First-principles data

| Crystal | System | Method | Remark | Result |
|---|---|---|---|---|
| Al on Ga's site with added H near the interface of amorphous SiO2 on β-Ga2O3(-201) | 2.5 Å into the β-Ga2O3 from interface 1 | TASK | one site in one model; one charge is only metastable; involves a charge at which the stack's own anions bond to each other; its depth differs with its charge; the same calculation in HSE06 missed its lab check | transition level above valence band of β-Ga2O3 (+3/+1) -0.29 eV |
| AP-stacked CdI₂-type ZnBr₂-on-ZrS₂ bilayer in the AbC AcB registry | site letters run upward, cations lowercase and anions uppercase, layers constrained to equal in-plane lattice constants | rev-vdW-DF2 | not checked against measurements | electrostatic potential step (vacuum above minus below) 117.1 mV; interlayer shear mode of rigid layers 16.6 cm-1; interlayer breathing mode of rigid layers 34.4 cm-1 |
| substitutional Zn on the Ta site in amorphous TaB₂ | mean of the per-site values | RPBE on r2SCAN geometries | not checked against measurements; a learned potential made the glass | substitution energy (against bulk Zn and bulk Ta) 2.31 eV |
| Hf₀.₅Zr₀.₅O₂ with the monoclinic P21/c structure, Tm acceptors on 12.5% of the cation sublattice, O-site vacancies (3.12%) providing charge compensation | zero stress, one Hf₁₄Zr₁₄Tm₄O₆₂ special quasirandom structure (SQS) | r2SCAN+rVV10 | not checked against measurements | mean optical permittivity 4.59 |